Ti<sub>3</sub>ZrN<sub>4</sub> [R-3m, no. 166]
functional: DFT-r2SCAN
shear modulus: 183 GPa
Young's modulus: 451 GPa

AlGa<sub>2</sub>N<sub>3</sub> [Cmc2<sub>1</sub>, no. 36]
functional: DFT-r2SCAN
shear modulus: 120 GPa
Young's modulus: 300 GPa

TiCaF<sub>6</sub> [Fm-3m, no. 225]
functional: DFT-r2SCAN
shear modulus: 25.8 GPa
Young's modulus: 68.2 GPa

CrTiC<sub>2</sub> [P6<sub>3</sub>/mmc, no. 194]
functional: DFT-r2SCAN
shear modulus: 191 GPa
Young's modulus: 459 GPa